Computed values

Q: What does transition-state theory on r2SCAN+rVV10 give for bis(ethylcyclopentadienyl)ruthenium adsorbed on a full inhibitor layer of (dimethylamino)trimethylsilane (bound by SiMe3(NMe2) → SiC5H14N* + ½ H2; 2.0 per nm²), less one molecule per cell, on bare Cu(100) (1.01 nm² cell) (remark: not checked against measurements; crowded by its periodic images; with estimated vibrations)?
A: The kB T² d ln k_des/dT for molecular desorption at 250 °C is 1.02 eV, the log10 of the pre-exponential for desorption of the adsorbed molecule without reaction, in s⁻¹, at 250 °C is 18.2, the log10 of the rate coefficient for molecular desorption in s⁻¹ at 150 °C is 6.1, the log10 of the rate coefficient for molecular desorption in s⁻¹ at 250 °C is 8.4 and the log10 of the rate coefficient for molecular desorption in s⁻¹ at 350 °C is 10.0.

Q: What does transition-state theory on r2SCAN+rVV10 give for Mo(CO)6 adsorbed on a full inhibitor layer of butylphosphonic acid (bound by BuPO3H2 → PC4H10O3* + ½ H2; 5.6 per nm²), less one molecule per cell, on clean TiN (100) facet (surface cell area 1.78 nm²) (remark: not checked against measurements; its electronic state is in doubt; with estimated vibrations)?
A: The kB T² d ln k_des/dT for molecular desorption at 250 °C is 0.47 eV, the log10 of the pre-exponential for desorption of the adsorbed molecule without reaction, in s⁻¹, at 250 °C is 16.4, the log10 of the rate coefficient for molecular desorption in s⁻¹ at 150 °C is 10.8, the log10 of the rate coefficient for molecular desorption in s⁻¹ at 250 °C is 11.9 and the log10 of the rate coefficient for molecular desorption in s⁻¹ at 350 °C is 12.6.